{"formula": "Si: the Si(001) surface with 1 C, 1 O and 2 H added, structure ccb472", "xc": "PBEsol", "energy from the start [eV]": -0.44}